First-principles data

HSEsol predicts that AcCuMgS3 (space group P2_1/m) has a volume per atom of 20.7 Å3/atom.

AFQMC on cohesion (against r²SCAN) gives Li2BeO2 (space group Ibam) a ΔE_coh (AFQMC − DFT) of -0.01 eV/atom.

PBE gives α-NaFeO2-type KBiSe2 a density of 5.37 g/cm^3, a ΔE vs. competing phases of -55 meV per atom and a crystal binding energy relative to isolated atoms of 2.96 eV/atom.

r2SCAN predicts that Ru(CN)2 (space group P42/mnm) has a total magnetic moment per atom of 0.00 μB per atom.

r2SCAN predicts that SrCuF4 (space group Cmc2_1) has a largest atom-resolved magnetic moment of 0.74 μ_B, a μ_0M_s of 0.00 T and an energy by which FM order is favored over the best competing order of -24 meV per magnetic atom.

r2SCAN gives EuNiAl4 (space group Pmma) an E_form of -0.49 eV/atom.

r2SCAN gives CaBe2O3 (space group Aea2) a volume per atom of 9.1 Å3/atom.

r²SCAN+rVV10 predicts that the (110) β-Ni3Sb surface (ISPIN = 1) has a surface formation energy of 1.63 J/m^2.

PBEsol predicts that YAgS2 (space group R-3m) has a volume per atom of 20.4 Å3/atom.

LDA predicts that Bi2ZnO6 (space group P4_2/mnm) has a volume per atom of 12.5 Å3/atom.

r2SCAN predicts that epsilon-NiIn (space group P6/mmm) has a density of 8.46 g/cm^3, a ΔE vs. competing phases of -33 meV per atom, a crystal binding energy relative to isolated atoms of 3.75 eV/atom and a density of states at the Fermi level of 0.42 per eV per atom.

HSE06 gives PbSeO3 (space group P21/m) a calculated direct band gap of 4.17 eV. Experiment gives it a band gap of 3.17 eV.

r2SCAN predicts that TaV3Fe2B4 (space group Amm2) has a largest atom-resolved magnetic moment of 2.11 μ_B, a μ_0M_s of 0.00 T, a magnitude of the spin polarization at the Fermi level of 0.0 % and an energy by which FM order is favored over the best competing order of -47 meV per magnetic atom.

r²SCAN+rVV10 gives CsAs4O6F (space group C2/m) a density of 4.30 g/cm^3, a ΔE vs. competing phases of 11 meV per atom and a crystal binding energy relative to isolated atoms of 4.14 eV/atom.

r²SCAN+rVV10 gives Rb2CdO2 (space group Pbcn) an E_form of -1.29 eV/atom.

r2SCAN predicts that RbCa(NH2)3 (space group C2/c) has a total magnetic moment per atom of 0.00 μB per atom.

GW (G₀W₀@HSE06) gives Sr2NH (space group R-3m) a calculated band gap of 3.21 eV.

r2SCAN predicts that EuOs4B4 (space group P4_2/n) has an E_form of -0.36 eV/atom.

HSE06 gives NaTlCdTe2 (space group I-4m2) a calculated band gap of 1.78 eV.

r²SCAN+rVV10 predicts that Sc2ZrAs2Se2 (space group P2/c) has a total magnetic moment per atom of 0.00 μB per atom.

PBEsol+DMFT at 600 K with a fixed double counting gives NbCo2Pt (space group P4/mmm) (double counting: fixed, kelvin: 600) a magnetic-ion share of the DMFT DOS at the gap edge where that share is smaller (0 if gapless or if a wide band sets the gap) of 0.0 %.

r²SCAN+U+rVV10 predicts that MgTiSeCl3 (space group P-3m1) has an E_form of -1.83 eV/atom.

r2SCAN gives SeOBr2 (space group P-1) a calculated direct band gap of 2.74 eV.

r2SCAN predicts that LiPt2P (space group Fm-3m) has an E_form of -0.36 eV/atom.